Computed values

Crystal	Space group	Case	experiment	Functional	Calculated band gap E_g [eV]
LiN3	R-3m	-	-	HSE06	4.9
RbMgCrCl6	P312, no. 149	magnetic moments reversed on every other (0001) plane	-	r²SCAN	2.7
Ca4MgSe5	R-3m, no. 166	-	-	mBJ	2.9
Mg3PtAu2	P4/mmm	-	-	LDA	0.0
Cs2HfF4Cl2	C2/m, no. 12	-	-	DD-RSH-CAM	9.9
Co4Ta2Si3Ge	Amm2	-	-	LDA	0.0
InGaBi2	P-4m2	-	-	LAK	0.0
CsBrF2	P63/mmc, no. 194	in the unit cell of CsIF2	-	SOGGA11-X	7.0
2H delafossite cuprous chromite	-	↑↓↑↓ spin order	CuCrO2 (R-3m): band gap = 3.2 eV	HSE06	3.3
LiRhSe2	P-3m1, no. 164	external pressure of 16 GPa	-	PBE0	1.4
Zr3SSe5	Cm, no. 8	-	-	HSE06	1.1
C4Cl3CoO4Si	R3, no. 146	uniaxially strained by +1.5% along [11-20], zero transverse strain	-	r2SCAN+rVV10	4.1